Simulation summary

Calculations on SrTeO3 (space group P21/m) with r2SCAN+rVV10 yield a net magnetization of 0.0 μB per atom.
Calculations on Ra₂Zr₆N₉ (space group P3̄1m) with DFT (r2SCAN) yield a rigidity modulus of 84 GPa and a Young's modulus of 212 GPa.